Calculated properties

InAlN2 (Pmc21), oxygen interstitial defect | the study of a defect (r2SCAN, against HSE06's band edges) | ΔE_f of the defect at midgap under optimal growth conditions for its formation: 3.66 eV | formation energy of the interstitial with the Fermi level at midgap, referenced to the pure element: 0.19 eV
M-fergusonite LuNbO4, sodium interstitial defect | the study of a defect (r2SCAN, against HSE06's band edges) | ΔE_f of the defect at midgap under optimal growth conditions for its formation: 1.20 eV | formation energy of the interstitial with the Fermi level at midgap, referenced to the pure element: 0.29 eV
InAlP2 (P-4m2), hydrogen interstitial defect | the study of a defect (r2SCAN, against HSE06's band edges) | ΔE_f of the defect at midgap under optimal growth conditions for its formation: 1.96 eV
Ga3AlN4 (Cm), Cd on Al's site | the study of a defect (r2SCAN, against HSE06's band edges, with one trapped carrier's self-interaction removed) | ΔE_f of the defect at midgap under optimal growth conditions for its formation: 2.99 eV
Bi3SbTe6 (R-3m), hydrogen interstitial defect | the study of a defect (r2SCAN+rVV10, against HSE06's band edges) | ΔE_f of the defect at midgap under optimal growth conditions for its formation: 1.54 eV
zinc-blende AlP (F-43m), interstitial Na | the study of a defect (r2SCAN, against HSE06's band edges) | ΔE_f of the defect at midgap under optimal growth conditions for its formation: 1.24 eV | formation energy of the interstitial with the Fermi level at midgap, referenced to the pure element: 0.92 eV
Cu2ZnSiTe2S2 (C2), zinc-site lithium | the study of a defect (r2SCAN, against HSE06's band edges) | ΔE_f of the defect at midgap under optimal growth conditions for its formation: 0.00 eV
BaBi2O4 (C2/m), nitrogen interstitial defect | the study of a defect (r2SCAN+rVV10, against HSE06's band edges) | ΔE_f of the defect at midgap under optimal growth conditions for its formation: 3.84 eV | formation energy of the interstitial with the Fermi level at midgap, referenced to the pure element: 2.81 eV
alacranite (As8S9) (P2/c), cobalt interstitial defect | the study of a defect (r2SCAN+rVV10, against HSE06's band edges) | ΔE_f of the defect at midgap under optimal growth conditions for its formation: 1.90 eV | formation energy of the interstitial with the Fermi level at midgap, referenced to the pure element: 0.68 eV
SnNbO4 (Cm), tin-site bismuth | the study of a defect (r2SCAN, against HSE06's band edges) | ΔE_f of the defect at midgap under optimal growth conditions for its formation: -0.79 eV
MgCdSi2As4 (I-4), In on Cd's site | the study of a defect (r2SCAN, against HSE06's band edges) | ΔE_f of the defect at midgap under optimal growth conditions for its formation: 0.36 eV | defect formation energy E_f (most stable site, E_F at mid-gap, growth conditions favoring the defect): 0.36 eV
triclinic BiNbO4, copper interstitial defect | the study of a defect (r2SCAN, against HSE06's band edges) | ΔE_f of the defect at midgap under optimal growth conditions for its formation: 1.24 eV | formation energy of the interstitial with the Fermi level at midgap, referenced to the pure element: 1.24 eV
CuHg2AlSe4 (I-4), nitrogen interstitial defect | the study of a defect (r2SCAN, against HSE06's band edges) | ΔE_f of the defect at midgap under optimal growth conditions for its formation: 3.61 eV | formation energy of the interstitial with the Fermi level at midgap, referenced to the pure element: 2.58 eV
Be2SnGeP4 (I-4), Cr on Ge's site | the study of a defect (r2SCAN, against HSE06's band edges) | ΔE_f of the defect at midgap under optimal growth conditions for its formation: 1.30 eV | defect formation energy E_f (most stable site, E_F at mid-gap, growth conditions favoring the defect): 1.30 eV
Pb2SbI (R-3m), cobalt interstitial defect | the study of a defect (r2SCAN+rVV10, against HSE06's band edges) | ΔE_f of the defect at midgap under optimal growth conditions for its formation: 1.81 eV | formation energy of the interstitial with the Fermi level at midgap, referenced to the pure element: 1.81 eV
SrZn7O8 (P3m1), oxygen vacancy defect | the study of a defect (r2SCAN, against HSE06's band edges) | ΔE_f of the defect at midgap under optimal growth conditions for its formation: -1.01 eV